First-principles data

crystal; space group; method; remark; magnetic moment [μB/atom]
Ge2Si2OS7; I41/a; r2SCAN; -; 0.00
HgBa2O4; I4/mmm; r2SCAN; -; 0.00
Al5ZnNb2; P4/mmm; r2SCAN; -; 0.00
Cs2WO2F4; C2/c; r2SCAN; -; 0.00
Al2Zn2Hg; Immm; optB86b-vdW; -; 0.00
Co7TaTiHf5CaSb7As; R3m; PBEsol; -; 0.00
NdB2C; P42/mbc; r2SCAN; 4f moments left out; 0.00
VO; Cmcm; r2SCAN; -; 0.00
GeSbSe; Pnna; HSE06+D3; -; 0.00
Cd2SnGeP4; I-4; r2SCAN; -; 0.00
Sn2Li5; R-3m; r2SCAN; -; 0.00
MgCdSi2P4; Pc; HSEsol; -; 0.00
InAgMg3Ba; P-6m2; r2SCAN; -; 0.00
Ni2GeTe3; P21; r2SCAN+rVV10; -; 0.00
LiH; F-43m; r2SCAN; -; 0.00
IrSbS3; Pnma; r2SCAN; -; 0.00
BePdO2; P42/mmc; r2SCAN; -; 0.00
Mo8BS16Br3; P-3; r2SCAN+rVV10; -; 0.00
Sc2GeSi; Amm2; r2SCAN+rVV10; -; 0.00
Mo4TaTiSc4C10; P2/m; r2SCAN; -; 0.00
NbTeSe4; P21/c; vdW-DF3-opt2; -; 0.00
ZnCuLaP2; P3m1; r2SCAN; -; 0.00
RuZrY; Pnma; PBEsol; -; 0.00
AlZnSiN3; Cm; r2SCAN; -; 0.00
rhombohedral Sb; -; rev-vdW-DF2; -; 0.00
TiGe; Pnma; PBEsol; -; 0.00
Rh3HfB; Pm-3m; r2SCAN; -; 0.00
BiNa2SbS4; P-1; r2SCAN; -; 0.00
RhScLiSb; F-43m; PBEsol; -; 0.00
CuNbO3; R3c; r2SCAN+U; -; 0.00
CdMg11O12; P-3m1; HSE06; -; 0.00
AuCo3Fe8; P4/nmm; r2SCAN; the magnetic order is undecided; 2.30